Simulation summary

Formula	System	Functional	Remark	Al-Cl distance in the transition state (breaking bond) [Å]	Magnitude of the transition state's imaginary frequency (rigid slab) [cm-1]	Net Bader charge on the adsorbate in the transition state [e]	Zero-point correction to the forward barrier [eV]
cleavage of chlorine from surface-bound AlCl2I, with AlClI and Cl both staying adsorbed, on Al3Ta(110) terminated by aluminum	-	rev-vdW-DF2	-	5.14	15	-1.22	-0.01
reaction Al(CH3)2Cl* → Al(CH3)2* + Cl* on Al-terminated θ-CuAl2(001) precovered with 6.8 CH3 per nm²	surface cell area 1.46 nm²	rev-vdW-DF2	the surface itself rearranges; the layer rearranges into a higher form than its reference, and a lower one may exist; the saddle is mainly another motion than the bond's breaking	3.43	94	-0.94	0.00
reaction Al(dmap)Cl* → Al(dmap)* + Cl* on Al/Ni-terminated NiAl(110)	dmap: 1-dimethylamino-2-propoxide	rev-vdW-DF2	-	3.34	27	-0.13	-0.02
dissociation of Al(Me-amd)Cl2* to Al(Me-amd)Cl* and Cl* on Al/Co-terminated CoAl(110)	Me-amd: N,N'-dimethylacetamidinate	rev-vdW-DF2	close to its periodic image, so may depend on the cell's size	2.90	90	-0.33	0.00